DFT results

## BaNi3Ga2 (space group P-1)
PBEsol results
lowest optical phonon at the zone centre (negative if imaginary): 60.12 cm⁻¹